First-principles data

crystal  case  theory  remark  result
wurtzite ZnO  (0001) film at -3% biaxial strain, lowest unconstrained path found for polarization reversal in 48 formula units  LDA  not checked against measurements  switching barrier E_b 84.5 meV per formula unit
AlN (wurtzite), Sc content 27.1% of cation sites  (0001) epitaxial film, biaxial strain of 0%, alloy modelled by one Al35Sc13N48 SQS, spatially uniform P reversal passing through hexagonal BN-like layers  LDA  not checked against measurements  switching barrier E_b 226.5 meV per formula unit; energy offset of the reversed-polarization state from the starting state, without dopant migration 2.7 meV per formula unit
GaN (wurtzite), Sc content 41.7% of cation sites  (0001) film, +1% biaxial strain, one Ga28Sc20N48 SQS, lowest-barrier unconstrained switching path found, 48 f.u.  GGA-PBEsol  not checked against measurements  switching barrier E_b 65.3 meV per formula unit
Hf0.5Zr0.5O2:Y (Pca2₁, 6.25% cation-site substitution, 1.56% of O sites vacant for charge balance)  (001) film with ε_xx = ε_yy = -3% in the film plane, one Hf15Zr15Y2O63 SQS supercell, homogeneous reversal, former spacer layers carrying the polarization afterwards and former polar layers acting as spacers  LDA  not checked against measurements  switching barrier E_b 44.4 meV per formula unit; energy offset of the reversed-polarization state from the starting state, without dopant migration 26.7 meV per formula unit; P_s = ΔP/2 along the c axis 57.8 μC/cm2